tetragonal InNi<sub>6</sub>As [P4/mmm, #123], neutral antisite In on the As sublattice, periodic cell with 32 atoms by WC → mean density of states in a window of roughly ±0.4 eV centred on E<sub>F</sub> 0.814 states/eV per atom, largest local magnetic moment (spin contribution) 0.002 μ_B
orthorhombic Ga<sub>4</sub>In<sub>5</sub>LaLu<sub>2</sub> [Pmm2, #25], neutral vacancy on the In sublattice (site 2 of 5), periodic cell with 24 atoms by revPBE → mean density of states in a window of roughly ±0.4 eV centred on E<sub>F</sub> 0.434 states/eV per atom
Si4Sn3Ge [P-43m] by DFT (r2SCAN) → mean density of states in a window of roughly ±0.4 eV centred on E<sub>F</sub> 0.023 states/eV per atom
monoclinic IrRu<sub>3</sub>O<sub>8</sub> [P2/m, #10] by DFT-LDA → mean density of states in a window of roughly ±0.4 eV centred on E<sub>F</sub> 0.593 states/eV per atom
hexagonal Pd<sub>2</sub>As [P-62m, #189], As-site Ge (site 1 of 2), 16.7% Ge substitution by DFT (PBEsol) → mean density of states in a window of roughly ±0.4 eV centred on E<sub>F</sub> 0.479 states/eV per atom
trigonal TiW<sub>3</sub>Si<sub>2</sub>C<sub>6</sub> [P31m, #157] by DFT (r2SCAN) → mean density of states in a window of roughly ±0.4 eV centred on E<sub>F</sub> 0.393 states/eV per atom
cubic perovskite strontium ferrate(IV) by DFT (PBE) → mean density of states in a window of roughly ±0.4 eV centred on E<sub>F</sub> 0.255 states/eV per atom, spin polarization near the Fermi level -32.11 %, largest local magnetic moment (spin contribution) 2.875 μ_B [observed: ordered moment 2.7 μB (cubic perovskite, for Fe, spiral order, near-stoichiometric oxygen)]
YNbSe6, sheet by DFT (PBE) → mean density of states in a window of roughly ±0.4 eV centred on E<sub>F</sub> 0.319 states/eV per atom
monoclinic Sn<sub>6</sub>Ge<sub>3</sub>Si<sub>5</sub> [Cm, #8], Sn-site Sb (site 2 of 6), 8.33% Sb substitution by DFT (r2SCAN) → mean density of states in a window of roughly ±0.4 eV centred on E<sub>F</sub> 0.140 states/eV per atom
TaNbAl10 [P312], Sn substituting for Al (site 4 of 5), 2.5% Sn by DFT-LDA (remark: doubtful) → mean density of states in a window of roughly ±0.4 eV centred on E<sub>F</sub> 0.426 states/eV per atom
tantalum disulfide (TaS<sub>2</sub>), Ta-site Fe in a sheet, sublattice concentration 1/12 by DFT (PBEsol) (remark: doubtful) → mean density of states in a window of roughly ±0.4 eV centred on E<sub>F</sub> 0.326 states/eV per atom
monoclinic AgNaH<sub>2</sub>O<sub>2</sub> [C2, #5] by DFT (PBE) (remark: doubtful) → mean density of states in a window of roughly ±0.4 eV centred on E<sub>F</sub> 0.032 states/eV per atom
rock-salt TiC [Fm-3m] by DFT (PBE) → mean density of states in a window of roughly ±0.4 eV centred on E<sub>F</sub> 0.157 states/eV per atom
cubic NiFe [Pm-3m, #221] by WC → mean density of states in a window of roughly ±0.4 eV centred on E<sub>F</sub> 1.493 states/eV per atom, spin polarization near the Fermi level -77.03 %, largest local magnetic moment (spin contribution) 2.670 μ_B [observed: Fe0.5Ni0.5 (alloy, Fm-3m): ordered moment 2.54 μB (single crystal, for Fe, 300 K, disordered, neutron scattering)]
hexagonal ordered Hf<sub>0.5</sub>Zr<sub>0.5</sub> [P-6m2, #187] by DFT (PBEsol) → mean density of states in a window of roughly ±0.4 eV centred on E<sub>F</sub> 0.981 states/eV per atom
Ag3Cu3Sn2 [Pm], In substituting for Sn (site 2 of 2), 25% In by DFT (r2SCAN) (remark: doubtful) → mean density of states in a window of roughly ±0.4 eV centred on E<sub>F</sub> 0.229 states/eV per atom
tetragonal IrLaSi<sub>3</sub> [I4mm, #107], neutral antisite Ir on the Si sublattice (5-fold site), periodic cell with 25 atoms by DFT (r2SCAN) → mean density of states in a window of roughly ±0.4 eV centred on E<sub>F</sub> 0.324 states/eV per atom
WSiC2 [R3m] by DFT-LDA → mean density of states in a window of roughly ±0.4 eV centred on E<sub>F</sub> 0.408 states/eV per atom
Cu3Ni [Pm-3m], Mn substituting for Cu, 4.17% Mn by DFT (PBEsol) → mean density of states in a window of roughly ±0.4 eV centred on E<sub>F</sub> 0.499 states/eV per atom, spin polarization near the Fermi level -4.73 %, cell spin magnetic moment 4.432 μ_B, largest local magnetic moment (spin contribution) 3.358 μ_B
trigonal PbGe<sub>7</sub> [P3m1, #156], neutral F at an interstitial site, periodic cell with 32 atoms by DFT (PBE) → mean density of states in a window of roughly ±0.4 eV centred on E<sub>F</sub> 0.157 states/eV per atom
HfNb2VC4 [R3m] by DFT-LDA → mean density of states in a window of roughly ±0.4 eV centred on E<sub>F</sub> 0.403 states/eV per atom
trigonal ordered Ge<sub>0.75</sub>Sn<sub>0.25</sub> [P3m1, #156] by DFT (r2SCAN) → mean density of states in a window of roughly ±0.4 eV centred on E<sub>F</sub> 0.074 states/eV per atom
Hf3InN4 [Pm-3m], neutral In-on-Hf antisite, 64-atom cell by DFT (PBEsol) (remark: doubtful) → mean density of states in a window of roughly ±0.4 eV centred on E<sub>F</sub> 0.327 states/eV per atom
tetragonal Nb<sub>2</sub>SrBaO<sub>6</sub> [P4/mmm, #123], neutral vacancy on the O sublattice (site 3 of 3), periodic cell with 30 atoms by DFT (PBE) → mean density of states in a window of roughly ±0.4 eV centred on E<sub>F</sub> 0.267 states/eV per atom
hexagonal AlAu<sub>2</sub>Mg [P6<sub>3</sub>/mmc, #194], neutral Mg self-interstitial, periodic cell with 32 atoms by DFT (PBE) → mean density of states in a window of roughly ±0.4 eV centred on E<sub>F</sub> 0.240 states/eV per atom
Ti2NbAl9 [C2/m] by DFT (r2SCAN) → mean density of states in a window of roughly ±0.4 eV centred on E<sub>F</sub> 0.329 states/eV per atom
tetragonal CdFeNa<sub>2</sub>As<sub>2</sub> [P-4m2, #115] by DFT (PBE) → mean density of states in a window of roughly ±0.4 eV centred on E<sub>F</sub> 0.625 states/eV per atom, spin polarization near the Fermi level -66.11 %, largest local magnetic moment (spin contribution) 3.055 μ_B
rhombohedral Pb<sub>2</sub>CGe [R3m, #160], C-site N, sublattice concentration 1/7 by DFT (PBE) → mean density of states in a window of roughly ±0.4 eV centred on E<sub>F</sub> 0.349 states/eV per atom
cubic ordered Hf<sub>0.5</sub>Zr<sub>0.5</sub>W<sub>2</sub> [F-43m, #216], W-site Nb, sublattice concentration 1/16 by DFT (PBEsol) → mean density of states in a window of roughly ±0.4 eV centred on E<sub>F</sub> 0.517 states/eV per atom
rhombohedral VTi<sub>3</sub>C<sub>2</sub>N<sub>2</sub> [R3m, #160], C-site S (next to 3 Ti and 3 V), 25% S substitution by LAK → mean density of states in a window of roughly ±0.4 eV centred on E<sub>F</sub> 0.457 states/eV per atom
CdI2-type iron(II) iodide by r2SCAN+rVV10 → mean density of states in a window of roughly ±0.4 eV centred on E<sub>F</sub> 0.745 states/eV per atom, largest local magnetic moment (spin contribution) 3.496 μ_B [observed: ordered moment 3.7 μB (CdI2 type, for Fe)]
Cu3Al [P21/m], neutral Cu vacancy (next to 5 Al and 7 Cu), 32-atom cell by DFT (PBEsol) → mean density of states in a window of roughly ±0.4 eV centred on E<sub>F</sub> 0.293 states/eV per atom